crystal, space group, case, theory, remark, result
w-aluminium nitride, -, "Se(N), N↑ − N↓ equivalent to 0 μB at q = +1 and 1 μB at q = 0", HISS, from an extrapolated curve; such values missed their lab check, "reorganisation energy λ for q = 0, starting at the q = +1 equilibrium geometry 1.31 eV; electron–phonon coupling strength (Huang–Rhys factor) in charge state 0, from the geometry of charge state +1 23"
monoclinic (P21/c) HfO2 with Li on 6.25% of the cation sites and compensating vacancies on 4.69% of the O sites, -, "stress-free, one quasi-random Hf30Li2O61 cell", r²SCAN+rVV10, -, ECN of Li 4.7; average bond length lav of Li 2.073 angstrom; ECN of Hf 6.5; average bond length lav of Hf 2.114 angstrom; ECN of O 3.4; average bond length lav of O 2.116 angstrom
4H-SiC, P63mc, "Al on Si's site next to a vacancy of Si, on the hexagonal site of Si and the quasi-cubic site of Si, net spin 3 μB at charge -2 and 2 μB at charge -3", DFT-r2SCAN, the spin is unsure; the pair isn't bound at some charges; such values missed their lab check, "reorganisation energy λ for q = -2, starting at the q = -3 equilibrium geometry 0.31 eV; electron–phonon coupling strength (Huang–Rhys factor) in charge state -2, from the geometry of charge state -3 4.5; effective vibrational energy ħΩ of the charge -2 state along the -2/-3 configuration coordinate 59 meV; reorganisation energy λ for q = -3, starting at the q = -2 equilibrium geometry 0.31 eV; electron–phonon coupling strength (Huang–Rhys factor) in charge state -3, from the geometry of charge state -2 4.4; effective vibrational energy ħΩ of the charge -3 state along the -2/-3 configuration coordinate 61 meV"
bare (100)-oriented germanium surface with asymmetric dimers in a primitive (2×2) pattern, -, "C atom (bonded to 3 H and C; one of 2 alike) of intact adsorbed AlMe2(OiPr), adsorption density 0.78 nm⁻²", HSE06 ΔSCF on r²SCAN+rVV10 geometries, "its lab check passed, but had no case like this", BE(C 1s) relative to E_vac of the surface prior to adsorption (single-line experimental calibration) 289.43 eV
surface reaction RhCl(PF3)2* + B* ⟶ Rh(PF3)2* + BCl* on the Rh(100) slab, -, -, rev-vdW-DF2, this method puts whole depositions too far uphill; a bond is so stretched that an adsorbate may be little more than its pieces; a ligand is bound by another atom than usual, ΔE of reaction with adsorbates at infinite separation 0.35 eV
single W adatom on the Cu_0.75Ge_0.25 top layer of Cu(111), -, -, RPBE, "the same calculation in r2SCAN+rVV10 missed its lab check on metal adatoms; the adatom is metastable, as it's lower once it enters or rearranges the surface; functionals disagree on its spin; the added element's arrangement is assumed", energy change on adsorbing an isolated atom on the surface (negative if bound) -2.548 eV
clean Al(100) surface after addition of 18.9 Cl/nm², -, "recoil ejection of AlCl2 from the surface, 1.27 nm² cell, 0 K, initial velocity along the outward normal given to the whole AlCl2 unit, which is anchored by 2 Al-Cl bonds and whose Al sits 1.30 Å below the top atom", PBEsol on r²SCAN geometries, the same calculation in r2SCAN missed its lab check on differences between elements' cohesive energies, frozen-fragment dissociation energy for loss of neutral AlCl2 2.41 eV
second intermediate (Int2) for HF2⁻ attack on Ga(OH)F(H2O)-NHGa(OH)2(H2O) (a cluster representing GaN) leading to Ga–N bond rupture in water, -, "3 further explicit waters, etchant at 1 mol/L, a path on which the metal first binds the new group; at this point: with the bond whole and a new group other than water on the metal", ωB97M-V/SMD//B3LYP-D4, -, Wiberg bond index of the Ga–N bond to the leaving group 0.46; IAO-derived charge of the gallium center 1.34 e; leaving N atom charge (IAO) -0.94 e
In-Ga-O in the amorphous phase (In:Ga at. ratio 1:5), -, "H atom (neighbours Ga at 1.62 Å (which has 3 O), Ga at 1.80 Å (4 O); nearest O at 2.56 and 2.76 Å) at an O vacancy holding one H (charge -1; as H on metal; the missing O was bonded to 3 Ga; nearest metals Ga at 1.8 Å, Ga at 1.8 Å, Ga at 2.6 Å, Ga at 3.4 Å and Ga at 3.5 Å)", HSE06 on r²SCAN geometries, "such values missed their lab check, which had only other elements; a learned potential made the glass; metals trap two of the electrons, and in HSE06 such forms are almost never as stable as charge +1; includes a lasting rearrangement of the glass", quadrupolar coupling C_Q(²H) 0.104 MHz; asymmetry parameter η of the electric field gradient tensor 0.03
pseudomorphic Al0.25Ga0.75N on GaN(0001), -, Al atom (bonded to 3 N at 1.85 to 1.86 Å; 2.0 Å from the defect's centre; 3.5 Å into the Al0.25Ga0.75N from the interface at the N face (000-1) of GaN) at an N vacancy (charge +1; 4.1 Å into the Al0.25Ga0.75N from the interface at the N face (000-1) of GaN) in a stack, PBEsol ΔSCF on HSE06 geometries, atoms' shifts narrowly missed their lab check; one small model of the interface; the alloy is an ordered stand-in; the frozen core made Al's shifts 12% off in test molecules, Al 2p core-level shift relative to the same atom in the defect-free structure 0.72 eV; initial-state Al 2p binding energy shift relative to the same atom in the defect-free structure 1.06 eV; final-state relaxation contribution to the Al 2p BE shift vs. the same atom with no defect -0.34 eV
Zr(cyclo[CCHCHCHCH])(CH3)2Cp adsorbed on Al-terminated D023-ZrAl3(110), -, -, rev-vdW-DF2, -, "shortest interfacial C–Al bond, adsorbate C to surface Al 2.06 angstrom; maximum Zr-C bond length within the adsorbate 2.58 angstrom; d_max(C-C) within the adsorbate 1.46 angstrom"
aqueous-phase hydrolysis of the Si-O linkage by water in the SiF3-OSi(OH)3 cluster representing SiO2, -, "with 1 more explicit water, in pure H2O, adduct-forming associative path", ωB97M-V/C-PCM//B3LYP-D4, this method missed its lab check; the vibrations don't confirm a saddle, "TS3 free energy referenced to the free reactants (H transfer, 25 °C) 58.7 kJ/mol"
Y in place of Zn at the 180° domain wall on (21-30) in wurtzite ZnO, -, "an IDB* with a kink every 2½ cells, whose step moves those kinks, charge +1, one defect per 89 Å² of wall", LDA on r²SCAN+rVV10 geometries, "not checked against measurements; uncorrected for its images' field, which can attract the wall", "Eb (wall step through the defect, easier direction) 0.242 eV; migration barrier for the domain-wall step through the defect, harder direction 0.244 eV; highest overall energy barrier for domain-wall motion past the defect in the easier direction 0.674 eV; highest overall energy barrier for domain-wall motion past the defect in the harder direction 0.674 eV"
HfZrO4, Pc, "Ga on Hf's site next to N on O's site, polar orthorhombic phase, Hf and Zr in alternate (001) planes, charge +3, at a 3-fold site of O, C1 symmetry", DFT-r2SCAN, further local modes may be missing, length of the shortest N–O bond at the defect center 1.308 angstrom; net μ_spin 1 μ_B
inward hopping of N atoms at the Ti5Si3(0001) surface with Si/Ti termination, -, "N coverage 10.4 nm⁻² (5 per cell), least strongly bound atom, lowest-energy subsurface site at depth ≤ 2.15 Å → lowest-energy site at depth 2.15–4.3 Å, others stay on the surface", rev-vdW-DF2, "not checked against measurements; metastable, as a structure with one of the layer's atoms under the surface lies lower; a lower minimum on the outer side makes the barrier from there higher; not the effective barrier, as the route passes a lower minimum that would trap the atom", "saddle-point energy relative to the initial site, ZPE not included 2.03 eV"
third transition state in the aqueous cleavage of the Sn-O bond of Sn(OH)3-OSi(OH)3 (a cluster model of a silicate of Sn) by HF with H3O⁺, -, "3 further explicit waters, etchant at 1 mol/L, its parts already together, a path on which the metal first binds the new group; at this point: Sn-O breaks", B3LYP-D4/C-PCM, -, r(Sn–O_leaving) 2.565 angstrom